DFT results

With GGA-PBE, we obtain for MgNi4In (F-43m, no. 216) (element: H) a calculated band gap once filled with H of 0.00 eV.
Calculations on PuNi4Cd (F-43m, no. 216) (element: H) with r²SCAN yield a calculated band gap once filled with H of 0.00 eV.